First-principles data

At the r2SCAN level, Sr3C (strontium carbide) in Cmme (pressurized to 0.5 GPa) shows a longest distance from Sr to its first shell of neighbours of 4.479 Å and a change in volume of -3.753 %.

According to HSE06, SnAg2SrS3Se in P1 has a longest distance from Sr to its first shell of neighbours of 3.445 Å.

At the HSE06 level, Al4Mg4CaSrN8 in P1 shows a longest distance from Sr to its first shell of neighbours of 2.836 Å.

According to r2SCAN, intermetallic Sr2Au3Ag4 in Fmmm (ε_[001] = +0.75%, uniaxial) has a longest distance from Sr to its first shell of neighbours of 3.823 Å and a mean transverse strain of -0.220 %.

At the r2SCAN level, SrN6 (strontium nitride) in P2_1/m (ε_[100] = +1.5%, uniaxial) shows a longest distance from Sr to its first shell of neighbours of 2.983 Å and a mean transverse strain of -0.398 %.